Sr2YSbO6 in P2_1/c, N at the O position, 4e (0.27, 0.7, 0.04) by DD-RSH-CAM -> (+/0) thermodynamic transition level above the valence band edge 2.78 eV, (+/0) thermodynamic transition level below the conduction band edge 4.55 eV, (0/-) thermodynamic transition level above the valence band edge 3.75 eV, (0/-) thermodynamic transition level below the conduction band edge 3.57 eV
Sr2IrIn8(101) surface in P4/mmm, top layer In, then Sr by r2SCAN meta-GGA -> E_vac − E_F 3.04 eV
La3Cu3Bi4 in I-43d, Cu vacancy, under the most favorable growth conditions for the defect by r2SCAN+rVV10 with HSE06 band edges -> charge-state 0 formation energy (E_F at the VB maximum) 0.31 eV, charge-state -1 formation energy (E_F at the VB maximum) 0.33 eV
GaTi3N2 in P6_3/mmc, isolated Bi solute atom by r2SCAN meta-GGA (remark: it replaces Ga; with a chemical potential of -0.75 eV for the replaced atom) -> solution energy referenced to the solute's elemental chemical potential 0.56 eV